Simulation summary

optB88-vdW run on (010) Ga₂AlNAs₂ surface (space group Imm2, #44), 7.7 Å film finished: electron affinity (EA) = 4.34 eV
PBE run on (100) Pb₆S₅Se surface (space group C2/m, #12), 12.6 Å film finished: electron affinity (EA) = 3.38 eV